DFT results

clausthalite (lead selenide), -2.4% uniaxial strain parallel to [111] by r2SCAN -> min. optical phonon freq. at Γ (imag. as negative) 25.82 cm^-1
SnCo$_{2}$Ge$_{2}$ [No. 164] by HSE06 -> ΔH$_{f}$ 0.20 eV per atom